Calculations on Ag₂Al₄Cu(110) surface in No. 44 (thickness t = 11.3 Å) with LDA (remark: doubtful: it includes the strain energy of another functional's geometry) yield a surface formation energy of 1.04 J m-2.
With MS0, we obtain for Hf₃Pt₂Sc(010) surface in No. 26 (thickness t = 8.1 Å) a calculated VBM–CBM gap of 0.00 eV.
Calculations on a 2D slab of Ni₂S₃Se with HSE yield an ionization energy of 5.86 eV.
Calculations on Co₃RhRu₂ in No. 156 with GGA-PBEsol (remark: without LO-TO splitting) yield a top zone-centre optical mode of 290 1/cm.
With r²SCAN, we obtain for the (100) surface of TaMo2Si6 in C2/m (17.8 Å film) a work function Φ of 4.89 eV.
With r²SCAN, we obtain for the neutral C self-interstitial in CGa₄N₃Zr₈ in No. 164 (48-atom simulation cell) a DOS within ~0.4 eV of EF of 0.369 states/eV per atom.
Calculations on CrH₆Rb₃ in No. 225 with PBEsol+DMFT yield a largest long-lived d-shell local moment in the paramagnetic state of 3.305 μ_B and a largest equal-time local magnetic moment of any d shell of 3.481 μ_B.
With GGA-PBEsol, we obtain for Cu₅In(100) surface in No. 65 (thickness t = 7.6 Å) a work function Φ of 4.51 eV.
With HSEsol, we obtain for NiPTa₄ in No. 124 a calculated VBM–CBM gap of 0.00 eV.
With GGA-PBEsol, we obtain for a Ni substitutional on Pt in LaPt₄Zn in No. 216 (substitution level 1/16) a DOS within ~0.4 eV of EF of 0.457 states/eV per atom.
Calculations on palmierite-type O₈Sr₃V₂ with HSE06+BSE yield a binding energy of the first direct exciton of 1.956 eV, a lowest dipole-allowed exciton energy of 3.664 eV and a real part of the complex refractive index at 589 nm with excitonic effects of 2.008.
With PBEsol+SOC, we obtain for AlMn(101) surface in No. 123 (thickness t = 6.4 Å) a work function Φ of 4.68 eV.
Calculations on Sr4MgZnSb3As in Cm with r²SCAN yield an effective mass of electrons of 0.31 m₀.
Calculations on Al₃Ge₂RuZr₃ in No. 157 with r²SCAN yield a DOS within ~0.4 eV of EF of 0.506 states/eV per atom.
Calculations on a neutral Ag vacancy in HfAuAg in I4mm (27-atom cell, from the pure elements) with r2SCAN+rVV10 yield an E_form of 1.01 eV.
With WC, we obtain for the (110) surface of Pd5Sn in Cmme (6.8 Å film) (remark: doubtful: it includes the strain energy of another functional's geometry) a surface formation energy of 1.54 J m-2.
Calculations on Ta8Mo in I4/mmm with PET-MAD-S 1.6 (machine-learned potential) yield a second-order elastic constant C44 of 56.84 GPa, a Poisson's ratio (Hill) of 0.349, an isotropic aggregate VP of 3.635 km s⁻¹, a vt (polycrystal) of 1.751 km s⁻¹ and an elastic-constant Debye temperature TD of 224.1 K.
With BLYP+D3, we obtain for HgSe₂Zn(100) surface in No. 33 (thickness t = 7.2 Å) an E_vac − E_CBM of 4.06 eV.
With LDA, we obtain for a neutral Te-on-Zn antisite defect (next to 2 S and 2 Se) in SSe₂TeZn₄ in No. 38 (32-atom simulation cell) (remark: doubtful: the moment doesn't fit the electron count, so bands are partly filled on this k-mesh) a total spin magnetic moment of the cell of 0.656 μ_B and a maximum local spin moment of 0.188 μ_B.
Calculations on an As substitutional on S (next to 2 Hg, 1 Mg and 1 Zn) in Hg₂Mg₂S₅Zn in No. 8 (substitution level 1/15) with r²SCAN yield an energy of substitution of 2.29 eV.
Calculations on CdHgS₂(100) surface in No. 115 (thickness t = 14.5 Å) with LDA yield a calculated VBM–CBM gap of 0.64 eV.
With PBEsol+D3, we obtain for AlInSb₂(100) surface in No. 115 (thickness t = 20.2 Å) a calculated VBM–CBM gap of 0.65 eV.
Calculations on a Tl substitutional on Al in AlV₇ in No. 166 (substitution level 1/4) with vdW-DF3-opt1 (remark: doubtful: it includes the strain energy of another functional's geometry) yield an energy of substitution of 1.63 eV.
With TM, we obtain for Cs₂Ni₃S₄ in No. 69 an atomic volume of 23.2 Å³ per atom.